Calculated properties

When orthorhombic WHfO5 (Pmn2_1, No. 31) ((010) in-plane biaxial strain of +0.5%) is calculated with PBEsol, the longest center-to-vertex distance in the Hf coordination polyhedron is 2.134 Å and the εzz (z normal to the (010) plane) is -0.253 %.
When HfPtSe4 (P2/m) (+3% biaxial strain in the (100) plane) is calculated with PBE+D3(BJ), the longest center-to-vertex distance in the Hf coordination polyhedron is 2.696 Å and the εzz (z normal to the (100) plane) is -3.043 %.
When monoclinic WTa3Hf2C6 (Cm, No. 8) ((001) in-plane biaxial strain of -1%) is calculated with PBE, the longest center-to-vertex distance in the Hf coordination polyhedron is 2.289 Å and the εzz (z normal to the (001) plane) is 0.654 %.
When monoclinic Zr2HfSe6 (C2/m, No. 12) (ε_[100] = +2.4%, uniaxial) is calculated with PBE+D3(BJ), the longest center-to-vertex distance in the Hf coordination polyhedron is 2.683 Å and the strain averaged over the two transverse directions is -0.415 %.
We ran r2SCAN on orthorhombic NbTi2ZrHfN5 (Imm2, No. 44) (ε_[010] = -1%, uniaxial) and found that its longest center-to-vertex distance in the Hf coordination polyhedron is 2.255 Å and its strain averaged over the two transverse directions is 0.186 %.
When HfZrO4 (Cmmm) (+1% uniaxial strain along [100]) is calculated with PBEsol, the longest center-to-vertex distance in the Hf coordination polyhedron is 2.092 Å and the strain averaged over the two transverse directions is -0.136 %.
We ran PBE on monoclinic MoHfLi2O6 (C2, No. 5) ((010) in-plane biaxial strain of -1.6%) and found that its longest center-to-vertex distance in the Hf coordination polyhedron is 2.123 Å and its εzz (z normal to the (010) plane) is 0.608 %.
When orthorhombic SnHfS4 (Cmmm, No. 65) ((001) in-plane biaxial strain of -2%) is calculated with PBE, the longest center-to-vertex distance in the Hf coordination polyhedron is 2.533 Å and the εzz (z normal to the (001) plane) is 1.707 %.
When orthorhombic Zr3HfO8 (Amm2, No. 38) ((001) in-plane biaxial strain of +0.75%) is calculated with PBE, the longest center-to-vertex distance in the Hf coordination polyhedron is 2.074 Å and the εzz (z normal to the (001) plane) is -0.296 %.
When monoclinic NbHfGe2Si2 (C2, No. 5) (ε_[010] = -0.5%, uniaxial) is calculated with PBE, the longest center-to-vertex distance in the Hf coordination polyhedron is 3.353 Å and the strain averaged over the two transverse directions is 0.057 %.
We ran PBE+D3(BJ) on monoclinic VHfSe4 (P2/m, No. 10) ((100) in-plane biaxial strain of -1.5%) and found that its longest center-to-vertex distance in the Hf coordination polyhedron is 2.623 Å and its εzz (z normal to the (100) plane) is 0.949 %.
When orthorhombic Ti2ZrHfO8 (Imm2, No. 44) ((001) in-plane biaxial strain of -0.8%) is calculated with PBEsol, the longest center-to-vertex distance in the Hf coordination polyhedron is 2.083 Å and the εzz (z normal to the (001) plane) is 0.530 %.
When trigonal W2HfCN2 (P3m1, No. 156) (at 12 gigapascals) is calculated with r2SCAN (remark: doubtful), the longest center-to-vertex distance in the Hf coordination polyhedron is 2.212 Å.
We ran PBEsol on HfNbTi2Si4 (Pmmm) (+0.75% biaxial strain in the (100) plane) and found that its longest center-to-vertex distance in the Hf coordination polyhedron is 2.985 Å and its εzz (z normal to the (100) plane) is -0.697 %.
We ran PBE on orthorhombic HfO2 (hafnium oxide) (Pca2_1, No. 29) (ε_[100] = +1%, uniaxial) and found that its longest center-to-vertex distance in the Hf coordination polyhedron is 2.296 Å and its strain averaged over the two transverse directions is -0.205 %.
We ran PBEsol on orthorhombic Ti2ZrHfN4 (Pmmm, No. 47) ((100) in-plane biaxial strain of -1.2%) and found that its longest center-to-vertex distance in the Hf coordination polyhedron is 2.171 Å and its εzz (z normal to the (100) plane) is 0.753 %.